DD-RSH-CAM run on ordered Hf0.5Zr0.5O2 in Cmmm, substitutional Sc impurity at the Hf site (Sc_Hf) finished: distance from the Sc atom to its nearest neighbour, O (charge +1) = 1.99 Å, displacement of the Sc atom from the lattice site (charge +1) = 0.29 Å, distance from the Sc atom to its nearest neighbour, O (charge 0) = 2.03 Å, displacement of the Sc atom from the lattice site (charge 0) = 0.14 Å, distance from the Sc atom to its nearest neighbour, O (charge -1) = 2.12 Å, displacement of the Sc atom from the lattice site (charge -1) = 0.00 Å
HSE06 on r2SCAN geometries run on amorphous In-Ga-Zn-O (In:Ga:Zn = 5:1:3), O atom (bonded to 3 In and 1 Zn; 3.47 Å from the defect) at interstitial H (charge +1; as a hydroxyl; nearest metals In at 2.3 Å, In at 2.5 Å, In at 2.6 Å, Ga at 2.6 Å and In at 3.2 Å) (remark: such values missed their lab check; a learned potential made the glass; the sign means little, as η is near 1) finished: quadrupole coupling C_Q of ¹⁷O = 1.73 MHz
HSE06 ΔSCF on r2SCAN+rVV10 geometries run on gaseous dichlorodioxochromium (CrO2Cl2), Cl atom (bonded to Cr; one of 2 alike), free molecule finished: core-level Cl 2p3/2 binding energy (from the vacuum level, calibrated to one measured line) = 206.50 eV, core-level Cl 2p3/2 binding-energy shift (relative to Cl bonded to H in gaseous HCl) = -0.89 eV
r2SCAN ΔSCF on r2SCAN+rVV10 geometries run on pristine surface of amorphous InGaZnO4, surface Zn atom (bonded to 3 O, and to O of the adsorbate; 1.6 Å below the adsorbate-free surface's top heavy atom) beside intact adsorbed Si(OEt)4, 0.86 nm⁻² coverage (remark: its lab check passed, but had no case like this; one small patch, and a learned potential made the glass; at best metastable, as a reacted form is lower) finished: core-level Zn 2p3/2 binding-energy shift (relative to the substrate's own line) = 0.18 eV, initial-state part of the Zn 2p3/2 shift (relative to the substrate's own line) = 0.02 eV, final-state (screening) part of the Zn 2p3/2 shift (relative to the substrate's own line) = 0.16 eV
r2SCAN + a Boltzmann size-effect model run on YNi4B in P6/mmm, Fuchs–Sondheimer p = 0, no grain-boundary scattering, averaged over orientations (remark: not checked against measurements; its bulk resistivity comes from a calculation that missed its lab check) finished: thin-film resistivity at 295 K (5 nm thick) = 42.9 μΩ cm, thin-film resistivity at 295 K (10 nm thick) = 32.7 μΩ cm, thin-film resistivity at 295 K (20 nm thick) = 27.3 μΩ cm, thin-film resistivity at 295 K (50 nm thick) = 24.1 μΩ cm
LAK on r2SCAN geometries run on amorphous In-Ga-Zn oxide (In:Ga:Zn = 2:1:2), O atom (bonded to 3 In and 1 Zn; 3.11 Å from the defect) at an O vacancy (charge 0; the missing O was bonded to 3 In; nearest metals In at 1.8 Å, In at 1.9 Å, In at 2.5 Å, In at 3.2 Å and Zn at 3.5 Å) (remark: such values missed their lab check; a learned potential made the glass) finished: quadrupole coupling C_Q of ¹⁷O = 1.55 MHz
optB88-vdW//rev-vdW-DF2 run on surface reaction cyclo[CH2CH2CH2CH2CH2CH](ads) → cyclo[CH2CH2CH2CH2CHCH](ads) + H(ads) on Rh(211) (remark: the same calculation in rev-vdW-DF2 missed its lab check) finished: activation barrier from the adsorbed reactant = 0.24 eV
r2SCAN-D4//PBE0-D3(BJ) run on the gas-phase reaction TeH(nPr) → TeH + nPr (remark: spin-orbit coupling is treated only roughly) finished: bond dissociation enthalpy at 298 K = 194.5 kJ/mol
r2SCAN meta-GGA run on interstitial H at the interfaces of Si3N4 on both polar surfaces of GaN, 2.5 Å into the amorphous Si3N4 from interface 2, the N face, (000-1), of GaN against Si3N4, bonded to 1 N at charge +1, bonded to 1 Si at charge -1, Fermi level at the VBM of GaN, against H2 molecules (remark: one site in one model; its depth differs with its charge; not checked against measurements) finished: formation energy (charge -1) = 2.56 eV
r2SCAN on r2SCAN+rVV10 geometries run on clean (100) surface of silicon with p(2×2) ordering of buckled dimers, Cl atom (bonded to Si of the surface; one of 2 alike) of intact adsorbed InCl3, 0.85 nm⁻² coverage (remark: partly dissociated, with a bond stretched by over 18%; at best metastable, as a reacted form is lower) finished: Bader charge of Cl (ground state) = -0.74 e, Bader charge of Cl (with the core hole, counting its charge) = -0.05 e, adsorbate's gain of Bader electrons with the core hole (which overstates the charge transfer) = 0.29
B2GP-PLYP-D3(BJ)//ωB97X-D3(BJ) run on gaseous Al(OMe)3, name: trimethoxoaluminium (remark: not checked against measurements) finished: vertical ionization energy = 10.28 eV, adiabatic ionization energy (the cation is rearranged) = 8.98 eV
HSE06 + Boltzmann transport with a constant mean free path run on MgCu4Sn in F-43m, r2SCAN-optimized geometry (remark: not checked against measurements) finished: transverse orbital magnetoresistance Δρ/ρ (averaged over three axes, with field times mean free path at 100 T nm) = 1.3 %, transverse orbital magnetoresistance Δρ/ρ (averaged over three axes, with field times mean free path at 1000 T nm) = 63 %, longitudinal orbital magnetoresistance Δρ/ρ (averaged over three axes, with field times mean free path at 100 T nm) = 0.43 %, longitudinal orbital magnetoresistance Δρ/ρ (averaged over three axes, with field times mean free path at 1000 T nm) = 11 %
optB88-vdW//rev-vdW-DF2 run on the reaction 2 Co(CH2CHCH2)(CO)3(g) + SiHCl3(g) → Co2Si(s) + C2H4(g) + 2 C2H2(g) + 6 CO(g) + 3 HCl(g) (remark: this method missed its lab check, putting depositions too far uphill) finished: electronic reaction energy = 10.69 eV, reaction free energy with each gas at 1 bar (200 °C) = 3.80 eV, reaction free energy with each gas at 1 bar (300 °C) = 2.52 eV, reaction free energy with each gas at 1 bar (400 °C) = 1.26 eV
HSE06 ΔSCF on r2SCAN+rVV10 geometries run on Si0.5Ge0.5(100)-(2×1):H with one H per dimer atom, C atom (in C2H2F3O2; bonded to 3 F and C) of reacted CF3COOH (turned into C2H2F3O2 (with H from the slab, on Si)), 0.82 nm⁻² coverage (remark: one random arrangement of the alloy; other products may be lower) finished: core-level C 1s binding energy (from the vacuum level of the adsorbate-free surface, calibrated to one measured line) = 297.26 eV
PBEsol (partly with r2SCAN force constants) + T-matrix and Boltzmann transport run on zinc-blende BN, substitutional Na impurity at the B site (Na_B), defect charge +1, spin moment 3 μ_B, concentration 1·10²⁰ cm⁻³, neglecting scattering by free electrons and holes (remark: the same calculation in r2SCAN missed its lab check on dopants that give free carriers; the defect's scattering is probably a little low; leaves out scattering by the defect's spin or reorientation; from a small supercell, whose images affect the defect strongly) finished: lattice thermal conductivity at 200 K = 484 W/(m K), lattice thermal conductivity at 400 K = 296 W/(m K), lattice thermal conductivity at 600 K = 250 W/(m K)
LAK on r2SCAN geometries run on amorphous indium zinc oxide with an atomic In:Zn ratio of 1:3, Zn atom (bonded to 4 O; 3.98 Å from the defect) at interstitial H (charge +1; as a hydroxyl; nearest metals Zn at 2.5 Å, Zn at 2.5 Å, Zn at 2.6 Å, Zn at 2.6 Å and Zn at 2.6 Å) (remark: such values missed their lab check; a learned potential made the glass; includes a lasting rearrangement of the glass) finished: quadrupole coupling C_Q of ⁶⁷Zn = 24.4 MHz
harmonic transition-state theory on RPBE//rev-vdW-DF2 run on *CH2N → *CH2 + *N on t-MoSi2(112) (tetragonal phase, Si-terminated) (remark: the surface itself rearranges) finished: log10 of the forward rate constant in s⁻¹ (200 °C) = 4.0, log10 of the forward rate constant in s⁻¹ (300 °C) = 5.6, log10 of the forward rate constant in s⁻¹ (400 °C) = 6.8, log10 of the backward rate constant in s⁻¹ (300 °C, per site at unit coverages) = 1.0
transition-state theory on optB88-vdW//r2SCAN+rVV10 run on bare Ru(0001), reaction Hf(OtBu)4 → Hf(OtBu)3* + OtBu* (Hf(OtBu)4 = tetrakis(tert-butoxo)hafnium) at a full inhibitor layer of 3-hexyne (bound by hexyne → C6H9* + ½ H2; 3.2 per nm²), less one molecule per cell,, 1.57 nm² cell, gas at 10 Pa (remark: not checked against measurements; from a constrained structure, not a true saddle; the inhibitors move aside, over an unknown barrier; with estimated vibrations) finished: log10 of the rate constant of the reaction from the adsorbed state in s⁻¹ (250 °C) = -19.0
LAK on r2SCAN geometries run on amorphous In-Ga-Zn-O (In:Ga:Zn = 1:2:1), O atom (bonded to 4 In; 2.88 Å from the defect) at an O vacancy (charge +2; the missing O was bonded to 2 In and 1 Ga; nearest metals In at 2.4 Å, Ga at 2.6 Å, Ga at 2.8 Å, In at 3.0 Å and Ga at 3.2 Å) (remark: such values missed their lab check; a learned potential made the glass) finished: quadrupole coupling C_Q of ¹⁷O = -2.34 MHz
r2SCAN+rVV10 run on a-SiO2 with 4.1 F atoms/nm², etch step (*O)2SiF2 + CHF3(g) → (*O)SiF3 + *OCHF2 (CHF3 breaking the Si-O back bond), fourfold-coordinated Si, initially 1.56/1.58 Å from its F neighbors and 1.60/1.61 Å from its O neighbors, 1.61 Å bond dissociates, 1.45 nm² simulation cell (remark: one patch of a glass that a learned potential made; one site of one small amorphous model; the surface is metastable, as it has a lower form) finished: zero-point correction to the activation barrier (from the adsorbed state) = -0.03 eV, zero-point correction to the transition-state energy (relative to the separated reactants) = -0.02 eV, zero-point correction to the adsorption energy before reaction = 0.01 eV, zero-point correction to the reaction energy (from the separated reactants to the product) = 0.03 eV
r2SCAN meta-GGA run on TaB2 in P6/mmm, hydrogen trapped by the tantalum vacancy, H in 1-fold B coordination (remark: the real crystal is probably full of vacancies, unlike this ideal one) finished: Bader charge of H = -0.34 e, Bader volume of H = 3.9 Å³
ωB97M-V//ωB97X-D3(BJ) run on gaseous TaF3(NH2)⁻, anion of: amidotrifluorotantalum finished: ground-state spin multiplicity = 1
harmonic transition-state theory on r2SCAN+rVV10//rev-vdW-DF2 run on the reaction Al(CH3CH(CH2)CH3)I2* → AlI2* + CH3CH(CH2)CH3* on Al-terminated Al3Ta(110) (remark: the same calculation in rev-vdW-DF2 missed its lab check on barriers; no saddle was found on the path) finished: log10 of the forward rate constant in s⁻¹ (200 °C) = 8.1, log10 of the forward rate constant in s⁻¹ (300 °C) = 9.2, log10 of the forward rate constant in s⁻¹ (400 °C) = 9.9, log10 of the backward rate constant in s⁻¹ (300 °C, per site at unit coverages) = 13.1, log10 of the reaction probability per collision from the gas (300 °C) = 0.0
scalar-relativistic PBE0 run on pair of neutral F and Zr atoms in vacuum, collision treated classically, repulsive wall only, lowest state found, as a function of relative translational energy (remark: not checked against measurements) finished: momentum-transfer cross section (at 100 eV) = 2.69 Å², momentum-transfer cross section (at 300 eV) = 1.66 Å², momentum-transfer cross section (at 1000 eV) = 0.840 Å², momentum-transfer cross section (at 3000 eV) = 0.379 Å²